Calculated properties

a-In-Zn-O (cation ratio In:Zn = 1:5), O atom (bonded to 2 In and 2 Zn; 2.95 Å from the defect) at an O vacancy (charge 0; the missing O was bonded to 4 Zn; nearest metals Zn at 1.6 Å, Zn at 1.7 Å, Zn at 1.8 Å, Zn at 2.5 Å and In at 3.0 Å) / r²SCAN (remark: such values missed their lab check; a learned potential made the glass; it may ionize in a larger cell; the sign means little, as η is near 1) / quadrupole coupling C_Q of ¹⁷O: 2.63 MHz / field-gradient asymmetry η: 0.94